Simulation summary

Compound; Space group; Functional; Result
Cs4TlBr5; I4; LDA; "elastic stiffness coefficient c33 46.33 GPa; elastic stiffness coefficient c44 3.64 GPa; ν (Hill average) 0.329; polycrystalline longitudinal elastic wave velocity v_l 2.654 km s⁻¹; v_t (polycrystal) 1.340 km s⁻¹; Debye temperature from elastic wave velocities 130.7 K"
Al2 Se4 Te1; I4/m; PBEsol; "elastic stiffness coefficient c33 89.17 GPa; elastic stiffness coefficient c44 19.70 GPa; highest zone-center phonon frequency of the computed cell 403.2 cm⁻¹; energy of mixing ΔE_mix (reference states: Al2Se5 and Al2Te5, both in space group I4/m) -90.22 meV atom⁻¹; ν (Hill average) 0.149; polycrystalline longitudinal elastic wave velocity v_l 3.368 km s⁻¹"